[ωB97M-V/SMD//B3LYP-D4] aqueous-phase hydrolysis of the Hf-O linkage by water in the HfF3-OHf(OH)3 cluster representing HfO2, hydrolysis in pure H₂O, 3 explicit waters in addition to the reactants (remark: this method missed its lab check; includes the metal's uptake of water; the metal may hold too few waters; forms with a further bridge, which can be much lower, were left out): reactant complex (RC) electronic energy relative to infinitely separated reactants = -202.6 kJ mol⁻¹, ZPE-uncorrected electronic energy of the Hf–O scission saddle point relative to the separated-reactant limit = -136.8 kJ mol⁻¹, electronic energy of the post-reaction complex with respect to the separated reactants = -155.6 kJ mol⁻¹